Simulation summary

Ag₂Zr(SeO₃)₂F₂ in Cmce, thulium-on-silver substitution, 8d site (0.22, 0, 0)
functional: r2SCAN with HSE06 band edges
remark: further charges may be stable; 4f levels left out
transition level above valence band (+2/0): 2.28 eV
transition level below conduction band (+2/0): 1.48 eV